Computed values

We ran PBEsol ΔSCF on r²SCAN+rVV10 geometries on a C atom (in C4H10AlO; bonded to 3 H and Al) of reacted AlMe2(OiPr) (split into C4H10AlO (on O) and CH3 (on Si)) on amorphous SiO2 surface at a coverage of 4.1 OH per nm² (coverage 0.69 × 10¹⁴ cm⁻²) (remark: not checked against measurements; one small patch, and a learned potential made the glass; the surface is metastable, as it has a lower form; other products may be lower) and found that its C 1s core-level shift with respect to C bound to 3 H and Al in gaseous dimethylaluminum isopropoxide is 0.02 eV.